DFT results

compound  space group  system  theory  cleavage energy [J/m²]
niobia  P21/m  2D sheet, 1L nanosheet  PBE+D3(BJ)  0.53
SnGeBi4Te8  Cm  2D sheet, 1L nanosheet  PBE+D3(BJ)  0.48